First-principles data

compound & symmetry & method & result \\
\hline
NaTl3Ga2I6 & C2/m & r2SCAN+rVV10 & principal component of the electric field gradient at the sodium site 0.085 ×10²¹ V/m²; asymmetry parameter η of the Na EFG tensor 0.64; Na quadrupolar coupling magnitude 0.213 MHz; highest Na NQR frequency 0.114 MHz; principal component of the electric field gradient at the gallium site 0.30 ×10²¹ V/m²; asymmetry parameter η of the Ga EFG tensor 0.42 \\
SrTcMnP2 & I-4m2 & r2SCAN & CIE 1976 lightness 73; a* (CIELAB colour) -2; CIELAB yellow-blue coordinate b* 5; C* 6 \\
Mg3Al2 & Cmmm, orthorhombic & r2SCAN & width of the photon-energy range with hyperbolic dispersion 0.00 eV; average interband ε₂ between 800 and 2500 nm 52 \\
C12H7N3OS & Cc, monoclinic & r2SCAN+rVV10 & C46 -0.3 GPa \\